Calculated properties

With r2SCAN, we obtain for InN₂Sc (space group Pmc2₁, No. 26) a bulk modulus of 142 GPa. With HSE06, we obtain for Pb₂Pt₂Zn (space group P3̄m1, No. 164) a bulk modulus of 52 GPa. Calculations on Bi₂Cd₂Sr (space group P3̄m1, No. 164) with LDA yield a bulk modulus of 44 GPa. With PET-OMat-S (machine-learned potential), we obtain for Mn₄Pd₄Pt₅ (space group I4/m, No. 87) a bulk modulus of 159 GPa.